First-principles data

When the initial uptake of Mo(C6H6)2 after the inhibitor bis(dimethylamino)dimethylsilane (100 Pa; a layer with a one-molecule gap in each cell wherever it stays) on bare Mo(110) vs. amorphous Si₃N₄ (4.3 nm⁻² NH₂, 4.3 nm⁻² NH) (precursor at 10 Pa) is calculated with transition-state theory on rev-vdW-DF2//r²SCAN+rVV10 (no better than guessing on published processes) (remark: this method missed its lab check on sticking probabilities; first steps on ideal surfaces, not a film's selectivity; one patch of a glass that a learned potential made; the limits are for a further step that takes 1 s or no time; the slab has a lower form; this approach missed its lab check on selectivity; uptake on Mo(110) may be too high; uptake on Si3N4 may be too low), the lower bound on the orders of magnitude by which uptake is faster on Mo(110) than on Si₃N₄ at 150 °C is 18.0, the lower bound on the orders of magnitude by which uptake is faster on Mo(110) than on Si₃N₄ at 250 °C is 15.6, the lower bound on the orders of magnitude by which uptake is faster on Mo(110) than on Si₃N₄ at 350 °C is 13.9, the upper estimate of log10 of the uptake rate on Mo(110) relative to Si₃N₄ at 150 °C is 21.6, the upper estimate of log10 of the uptake rate on Mo(110) relative to Si₃N₄ at 250 °C is 18.3 and the upper estimate of log10 of the uptake rate on Mo(110) relative to Si₃N₄ at 350 °C is 16.0.